First-principles data

Si(100)-2×1:H, with a single H on every dimer atom, reaction Si-H* + HfCl4 → Si-Cl* + HfHCl3 at a full inhibitor layer of butylphosphonic acid (bound by BuPO3H2 + H* → PC4H10O3* + H2; 5.1 per nm²), surface cell area 1.18 nm², p = 10 Pa by transition-state theory on optB88-vdW//r2SCAN+rVV10 (remark: not checked against measurements; no saddle was found; the products lie above the transition state; with estimated vibrations) -> log10 of the net rate per site in s⁻¹, ignoring competing reactions (150 °C) -23.5, log10 of the net rate per site in s⁻¹, ignoring competing reactions (250 °C) -18.1, log10 of the net rate per site in s⁻¹, ignoring competing reactions (350 °C) -14.4
PtSi (Pnma), (101) surface, outer planes as cut: Pt/Pt/Si/Si at depths of 0.0/0.1/0.2/0.9 Å, axes: 5.7 × 3.6 × 6.0 Å by optB88-vdW//rev-vdW-DF2 (remark: not checked against measurements) -> surface energy 1.32 J/m2
an adlayer of atomic N on Al-terminated D023-ZrAl3(110), 1.47 nm² cell by harmonic free energies on optB88-vdW//rev-vdW-DF2 (remark: not checked against measurements; rough, and ignores reactions; a lower bound, as no denser layer was counted) -> equilibrium coverage (200 °C, under 10 Pa of N2) 10.2 per nm², equilibrium coverage (300 °C, under 10 Pa of N2) 10.2 per nm², equilibrium coverage (400 °C, under 10 Pa of N2) 10.2 per nm²
amorphous-phase In2O3, O atom (bonded to 4 In; 3.89 Å from the defect) at an O vacancy (charge +2; the missing O was bonded to 3 In; nearest metals In at 2.5 Å, In at 2.7 Å, In at 2.8 Å, In at 2.9 Å and In at 3.6 Å) by r2SCAN meta-GGA (remark: not checked against measurements; a learned potential made the glass; without the cell's charged background, about 0.2 eV higher per unit of positive charge; with the core hole its sign may differ) -> initial-state O 1s binding-energy shift (relative to its element's mean in the defect-free film) 0.69 eV, initial-state O 1s binding-energy shift (relative to the same atom without the defect) 0.15 eV